First-principles data

We ran r²SCAN on Na2PuSe2S (space group C2/m) and found that its effective density of valence states at 300 K is 4.2e+19 per cm³, its distance to the next valence band of its spin is 0.03 eV and its distance to the valence top of the other spin is 0.51 eV.
When FrCr(CO3)2 (space group R-3) is calculated with r2SCAN+U, the effective density of valence states at 300 K is 1e+21 per cm³, the distance to the next valence band of its spin is 0.00 eV and the distance to the valence top of the other spin is 0.49 eV.
When Zn2WMoO6 (space group P21/c) is calculated with r2SCAN+U, the effective density of valence states at 300 K is 1.5e+20 per cm³, the distance to the next valence band of its spin is 0.00 eV and the distance to the valence top of the other spin is 2.02 eV.
When CePu2O6 (space group P-3m1) is calculated with r²SCAN, the effective density of valence states at 300 K is 7.3e+19 per cm³, the distance to the next valence band of its spin is 0.40 eV and the distance to the valence top of the other spin is 1.74 eV.
When AcV3(BO3)4 (space group R3) is calculated with r2SCAN+U, the effective density of valence states at 300 K is 1.1e+21 per cm³, the distance to the next valence band of its spin is 0.03 eV and the distance to the valence top of the other spin is 1.51 eV.
When Tl2SrNpBr8 (space group P2/m) is calculated with r2SCAN+rVV10, the effective density of valence states at 300 K is 1.4e+20 per cm³, the distance to the next valence band of its spin is 0.02 eV and the distance to the valence top of the other spin is 0.01 eV.
When BaNiMo2O8 (space group R-3) is calculated with r2SCAN+U, the effective density of valence states at 300 K is 3.9e+20 per cm³, the distance to the next valence band of its spin is 0.01 eV and the distance to the valence top of the other spin is 0.33 eV.
When C10H12CuN6S2 (space group P21/c) is calculated with r2SCAN+rVV10, the effective density of valence states at 300 K is 2.1e+20 per cm³, the distance to the next valence band of its spin is 0.00 eV and the distance to the valence top of the other spin is 0.16 eV.